Simulation summary

We ran HSE06-D3(BJ)//r²SCAN+rVV10 on the reaction Ga(CH3)2* + F* + CH4(g) → Ga(CH3)3* + HF(g) at the added Ga atom (originally bonded to 6 F) on GaF3(01-12) with one added GaF3 unit (2.01 nm² cell) (remark: not checked against measurements; a state may be metastable) and found that its ΔE_uptake of the ligand is 1.87 eV. When the reaction La(acac)2* + Hacac(g) → La(acac)3* + H* (on O) at a top La atom (originally bonded to 6 O) on clean (0001) face of hexagonal-phase La2O3 (A = 1.20 nm² per surface cell) is calculated with ωB97M-V//r²SCAN+rVV10 (remark: not checked against measurements; a state may be metastable; crowded by its periodic images), the ΔE_uptake of the ligand is -2.33 eV. When the reaction La* + F* + SiH4(g) → LaH* + SiH3F(g) at a top La atom (originally bonded to 9 F) on (0001) LaF3 (A = 1.33 nm² per surface cell) is calculated with ωB97M-V//r²SCAN+rVV10 (remark: not checked against measurements), the ΔE_uptake of the ligand is 1.15 eV. When the reaction ZnI* + F* + HI(g) → ZnI2* + HF(g) at a top Zn atom (originally bonded to 4 F and 1 O) on (10-10) surface of fluorinated wurtzite-type ZnO, 11.9 F atoms/nm² (A = 1.34 nm² per surface cell) is calculated with ωB97M-V//r²SCAN+rVV10 (remark: not checked against measurements; a state may be metastable; the surface is metastable, as it has a lower form), the ΔE_uptake of the ligand is -0.82 eV. When the reaction Ag* + NH3(g) → Ag(NH3)* at a top Ag atom (originally bonded to 4 Cl) on (100) AgCl (A = 1.81 nm² per surface cell) is calculated with ωB97M-V//r²SCAN+rVV10 (remark: not checked against measurements; the whole slab distorted, so it may not be the real surface), the ΔE_uptake of the ligand is -0.71 eV. When the reaction Rh(HCOO)* + HCOOH(g) → Rh(HCOO)2* + 0.5 H2(g) at the added Rh atom (originally bonded to 3 Rh) on Rh(111) with one atom added on the surface (A = 1.55 nm² per surface cell) is calculated with r²SCAN+rVV10 (remark: not checked against measurements; its electronic state is in doubt; r2SCAN+rVV10's magnetism here may be an artefact), the ΔE_uptake of the ligand is -1.04 eV. When the reaction ZnCl* + F* + HCl(g) → ZnCl2* + HF(g) at the added Zn atom (originally bonded to 5 F) on ZnF2(110) carrying one additional ZnF2 formula unit (A = 1.65 nm² per surface cell) is calculated with ωB97M-V//r²SCAN+rVV10 (remark: not checked against measurements), the ΔE_uptake of the ligand is -0.34 eV. When the reaction Sc* + F* + SiCl4(g) → ScCl* + SiFCl3(g) at a top Sc atom (originally bonded to 5 F) on ScF3(100) at its fivefold site (A = 1.62 nm² per surface cell) is calculated with RPBE//r²SCAN+rVV10 (remark: not checked against measurements), the ΔE_uptake of the ligand is -0.14 eV. When the reaction Hf(HCOO)* + F* + HCOOH(g) → Hf(HCOO)2* + HF(g) at a top Hf atom (originally bonded to already come out onto the surface, 6.3 Å from its site, and has 6 F) on fluorinated m-HfO2(-111), F areal density 18.3 × 10¹⁴ cm⁻² (restructured surface, 1.31 nm² supercell) is calculated with rev-vdW-DF2//r²SCAN+rVV10 (remark: not checked against measurements; the surface has many rebuilt forms, and lower ones may exist; the surface is metastable, as it has a lower form), the ΔE_uptake of the ligand is -0.49 eV. We ran RPBE//r²SCAN+rVV10 on the reaction In(CH3)* + F* + CH4(g) → In(CH3)2* + HF(g) at a top In atom (originally bonded to 3 O and 3 F) on F-terminated bixbyite In2O3(111) (3.4 F nm⁻²) (A = 1.78 nm² per surface cell) (remark: not checked against measurements; a state may be metastable) and found that its ΔE_uptake of the ligand is 2.08 eV. When the reaction Al* + F* + Al(CH3)3(g) → Al(CH3)* + AlF(CH3)2(g) at the added Al atom (originally bonded to 5 F) on defective α-AlF3(01-12) surface with one AlF3 added as an ad-unit (A = 1.92 nm² per surface cell) is calculated with RPBE//r²SCAN+rVV10 (remark: not checked against measurements), the ΔE_uptake of the ligand is -0.35 eV. We ran r²SCAN+rVV10 on the reaction Hf* + F* + Si(CH3)3(OCH3)(g) → Hf(OCH3)* + SiF(CH3)3(g) at a top Hf atom (originally bonded to already come out onto the surface, 6.3 Å from its site, and has 6 F) on fluorinated monoclinic HfO2(-111), with 18.3 F per nm² (in a rebuilt form of the surface, 1.31 nm² cell) (remark: not checked against measurements; includes a rearrangement of the surface; the surface has many rebuilt forms, and lower ones may exist; the surface is metastable, as it has a lower form) and found that its ΔE_uptake of the ligand is -0.54 eV.